{"compound": "amorphous SiO2 bearing 4.1 silicon-bound CH3 groups per square nanometer", "system": "C atom (in a molecule with no bond to the surface; bonded to 3 H and C; one of 2 alike) of intact adsorbed Hf(MeCp)2Me(OMe), adsorbed at an areal density of 0.69/nm²", "method": "HSE06 ΔSCF on r²SCAN+rVV10 geometries", "remark": "not checked against measurements; one small patch, and a learned potential made the glass", "core-level C 1s binding-energy shift (relative to C bonded to 3 H and C in gaseous Hf(MeCp)2Me(OMe)) [eV]": -0.91}